Computed values

According to optB88-vdW//rev-vdW-DF2, MoCl2* → MoCl* + Cl* on Mo(110) already carrying 5.3 × 10¹⁴ C adatoms/cm² (1.12 nm² cell) (remark: the same calculation in rev-vdW-DF2 missed its lab check on clean surfaces' barriers; the surface itself rearranges; the layer rearranges into a higher form than its reference, and a lower one may exist; the layer has a lower arrangement that the search missed) has a reverse activation barrier from the separately adsorbed products of 1.18 eV.
According to RPBE//rev-vdW-DF2, the reaction SiF4* → SiF3* + F* on Si-terminated tetragonal MoSi2(112) precovered with 7.3 Si per nm² (1.24 nm² cell) (remark: the surface itself rearranges; the layer rearranges into a lower form than its reference; the search may have missed a lower arrangement of the layer) has a reverse activation barrier from the separately adsorbed products of 1.46 eV.